Simulation summary

Within DFT-r2SCAN, Mg2Rh5B2Sb (P4/mbm) is found to have a rhodium 4d density of states at the Fermi energy per eV per rhodium atom of 0.51, a boron 2p density of states at the Fermi energy per eV per boron atom of 0.16, an antimony 5s density of states at the Fermi energy per eV per antimony atom of 0.097 and an antimony 5p density of states at the Fermi energy per eV per antimony atom of 0.27.
Cl6Fr2KSc (Fm-3m) was studied in r²SCAN+rVV10, where its n(K 3p) per atom summed over filled states equals 6.0, its centroid of the occupied K 3p PDOS (E_VBM = 0) equals -10.93 eV, its n(Sc 3d) per atom summed over filled states equals 1.5, its n(Cl 3p) per atom summed over filled states equals 5.6 and its centroid of the occupied Cl 3p PDOS (E_VBM = 0) equals -1.02 eV.
Within DFT-r2SCAN, Nd2W3O12 (C2/c) is found to have a C11 of 130 GPa, a C12 of 34.3 GPa, a C13 of 47.0 GPa, a C22 of 118 GPa, a C23 of 49.5 GPa and a C33 of 126 GPa.
C5H15NO6P2 (P-1) was studied in r²SCAN+rVV10, where its ΔE_f equals -0.77 eV/atom.
Within r²SCAN+U, Fe3NaO5 (Pnnm) is found to have a conduction-band effective mass along c of 1.2 m_e.
AlCFe2Y (Cmcm) was studied in DFT-r2SCAN, where its E_F-referenced center of mass of the occupied C 2p partial DOS equals -3.22 eV.
Within r²SCAN+rVV10, K2NpS6Zr2 (C2/m) is found to have an ω_p of 1.56 eV, a root-mean-square Fermi velocity of 2.49 ×10⁵ m/s, a figure of merit ρ_0λ of 55.4 ×10⁻¹⁶ Ω m², a lowest plasma frequency ω_p of 0.59 eV, a largest principal plasma frequency of 1.92 eV and a best-axis ρλ of 37.3 ×10⁻¹⁶ Ω m².
Ba2In3MgPd4 (P-4m2) was studied in DFT-r2SCAN, where its small-sphere absorption in water over the 400–700 nm range equals 33 μm²/μm³ and its small-sphere absorption in water over the 700–1350 nm range equals 5.1 μm²/μm³.